Calculated properties

* a free-standing (001) film of 6 cation layers cut from antipolar orthorhombic (Pbca) Hf0.5Zr0.5O2, indexed on a 10.0 × 5.2 × 5.1 Å cell, Hf and Zr in alternate planes, at +3% biaxial strain, bare: r2SCAN+rVV10 (remark: this method missed its lab check) Δd_1,2/d_bulk (cation layers counted from the surface, average of both surfaces) 3.1 %, Δd_2,3/d_bulk (cation layers counted from the surface, average of both surfaces) 1.1 %, Δd_3,4/d_bulk (cation layers counted from the surface, average of both surfaces) 0.4 %
* free-standing ZrO2 slab (parent phase: polar orthorhombic Pca21, orientation: (001), cation layers: 2), polar c axis, 1×2 supercell, 1 O²⁻ added to the positive surface and as many removed from the negative surface per 53 Å² cell, surfaces labeled by the as-cut polarization: r2SCAN+rVV10 (remark: not checked against measurements; the film left that phase as it relaxed, and what it became depends on the search) percentage change from bulk in the separation of cation layers 1 and 2 (labelled from the positively polarised face) 0.1 %
* a free-standing (210) film of 16 cation layers cut from rock salt (Fm-3m) MgO, 2×1 cell, with 2 H2O taken up on each face per 39 Å² cell: r2SCAN+rVV10 (remark: not checked against measurements) Δd_1,2/d_bulk (cation layers counted from the surface, average of both surfaces) -23.9 %, Δd_2,3/d_bulk (cation layers counted from the surface, average of both surfaces) 15.0 %, Δd_3,4/d_bulk (cation layers counted from the surface, average of both surfaces) -1.7 %, Δd_4,5/d_bulk (cation layers counted from the surface, average of both surfaces) -1.2 %, Δd_5,6/d_bulk (cation layers counted from the surface, average of both surfaces) 0.2 %, Δd_6,7/d_bulk (cation layers counted from the surface, average of both surfaces) 0.8 %
* unsupported (100) slab of rutile TiO2 (space group P42/mnm) containing 6 cation layers, 2×2 slab, coverage of 3 HF per 54 Å² on each face: r2SCAN+rVV10 (remark: not checked against measurements) Δd_1,2/d_bulk (cation layers counted from the surface, average of both surfaces) 0.2 %, Δd_2,3/d_bulk (cation layers counted from the surface, average of both surfaces) 0.9 %, Δd_3,4/d_bulk (cation layers counted from the surface, average of both surfaces) 0.0 %
* free-standing (110)-cut slab of CaF₂-type CeO2 (Fm-3m) containing 8 cation planes, substitutional NH on O sites, 2 per side per 42 Å² cell: r2SCAN+rVV10 (remark: not checked against measurements) Δd_1,2/d_bulk (cation layers counted from the surface, average of both surfaces) -8.6 %, Δd_2,3/d_bulk (cation layers counted from the surface, average of both surfaces) 3.8 %, Δd_3,4/d_bulk (cation layers counted from the surface, average of both surfaces) -1.8 %, Δd_4,5/d_bulk (cation layers counted from the surface, average of both surfaces) 1.3 %
* free-standing HfO2 slab (parent phase: polar orthorhombic Pca21, orientation: (111), cation layers: 3), c-axis polarization, per 45 Å² cell: 1 extra OH⁻ on the positive side, 1 extra H⁺ on the negative side: r2SCAN+rVV10 (remark: not checked against measurements) percentage change from bulk in the separation of cation layers 1 and 2 (labelled from the positively polarised face) 0.5 %, percentage change from bulk in the separation of cation layers 2 and 3 (labelled from the positively polarised face) -0.6 %
* 8-cation-layer α-Al2O3(01-12) slab (corundum, R-3c) in vacuum, 1 adsorbed H2O per face per 24 Å² surface unit cell, indices based on a 4.8 × 4.8 × 13.0 Å unit cell: r2SCAN+rVV10 (remark: not checked against measurements) Δd_1,2/d_bulk (cation layers counted from the surface, average of both surfaces) 0.6 %, Δd_2,3/d_bulk (cation layers counted from the surface, average of both surfaces) 0.8 %, Δd_3,4/d_bulk (cation layers counted from the surface, average of both surfaces) -0.2 %, Δd_4,5/d_bulk (cation layers counted from the surface, average of both surfaces) 0.0 %